Computed values

We ran DFT (PBEsol) on Hf₃V₂N₆ (#166) and found that its ΔHf is -1.50 eV atom⁻¹. We ran DFT (r2SCAN) on CaMgGaSiAs (P3m1) and found that its D_calc is 3.57 g/cm3 and its energy of cohesion is 3.51 eV atom⁻¹. We ran r2SCAN+rVV10 on SrAg₃Au₂ (#129) and found that its ΔHf is -0.14 eV atom⁻¹. When V₃Te₄ (#12) is calculated with r2SCAN+rVV10, the ΔHf is -0.60 eV atom⁻¹. When CrCoB₈ (#10) is calculated with DFT (r2SCAN), the modulus of rigidity (G) is 218 GPa and the Young's modulus is 512 GPa. When Sr8Hf3Ge5O24 (I41/a) is calculated with DFT (r2SCAN), the D_calc is 5.73 g/cm3, the formation energy ΔEcp relative to the most competing phases is 29 meV/atom and the energy of cohesion is 5.94 eV atom⁻¹. When CoSn₂Ge (#64) is calculated with DFT (r2SCAN), the V/N is 19.0 Å³ per atom. We ran DFT (r2SCAN) on Li₇GaNb₈O₁₆ (#164) and found that its V/N is 10.0 Å³ per atom. When Os2TaAl (Fm-3m) is calculated with r2SCAN+rVV10, the V/N is 14.7 Å³ per atom. We ran DFT (r2SCAN) on ThPa₃V₅Si₃O₂₈ (#1) and found that its V/N is 18.8 Å³ per atom. We ran hybrid DFT (HSE06) on SnIr₂Te₂Se (#4) and found that its theoretical direct band gap is 1.05 eV. We ran hybrid DFT (HSE06) on Tl2Sr11Zn23O36 (P1) and found that its ΔHf is -1.79 eV atom⁻¹. We ran r2SCAN+rVV10 on Hg₁₃Te₂ (#164) and found that its modulus of rigidity (G) is 5 GPa and its Young's modulus is 14 GPa. When InGa2S3 (C2/c) is calculated with r2SCAN+rVV10, the bulk elastic modulus is 34 GPa. When WOs2C2 (P63/mmc) is calculated with DFT (r2SCAN), the ΔHf is 0.27 eV atom⁻¹. We ran r2SCAN+rVV10 on the RbInTe₂ (110) surface (#140) (remark: may be polar) and found that its specific surface energy is 0.76 J/m².